- β-Si3N4(0001) with 6.0 OH/nm² and 6.0 NH/nm², reaction N-H* + hexyne → N-(hexyne·H)* (hexyne = 3-hexyne), 1.50 nm² cell: HSE06-D3(BJ)//r2SCAN+rVV10 (remark: r2SCAN+rVV10 missed its lab check on barriers; a higher saddle may lie on the way; an unconfirmed saddle; the slab has a lower form) energy barrier with respect to the adsorbed state 3.86 eV, transition-state energy referenced to the reactants at infinite separation 3.19 eV
- hydroxylated bixbyite In2O3(111) with 3.4×10¹⁴ cm⁻² bridging OH groups, reaction O-InMe2* + H2O → O-InMe(OH)* + CH4 (co-reactant's ligand exchange; following O-H* + InMe3 → O-InMe2* + CH4; the grafted In is bonded to one O and one OH of the surface), 1.78 nm² cell: ωB97M-V//r2SCAN+rVV10 (remark: r2SCAN+rVV10 missed its lab check on barriers; a higher saddle may lie on the way; the barrier may be largely the molecule's release from another site) activation energy with respect to the adsorbed reactant 1.68 eV, apparent barrier referenced to separated reactants 0.63 eV, reverse barrier from the adsorbed products 1.71 eV